First-principles data

r2SCAN meta-GGA run on Ga5As3Sb2 in Cm, neutral As vacancy (site 3 of 3), 30-atom cell, from the pure elements (remark: doubtful) finished: E_f = 2.86 eV
GGA-PBE run on tin lead selenide (Sn3PbSe4) in Pm-3m, neutral vacancy on the selenium sublattice (V_Se) (next to 6 Sn), 32-atom simulation cell, with respect to the elemental phases (remark: doubtful: it includes the strain energy of another functional's geometry) finished: E_f = 1.94 eV